rev-vdW-DF2 predicts that Cl loss from RuCl₄* to give RuCl₃* and Cl* on the Al-terminated (100) facet of RuAl already carrying 16.7 H adatoms per nm² (1.07 nm² cell) (remark: the layer rearranges into a higher form than its reference, and a lower one may exist) has a Ru-Cl separation at the saddle point for the dissociating bond of 3.11 Å, a magnitude of the imaginary frequency at the transition state in the rigid-slab approximation of 125 cm^-1, a total net Bader charge of the adsorbed species in the TS geometry of -2.70 e and a ZPVE correction to the forward barrier height of -0.01 eV.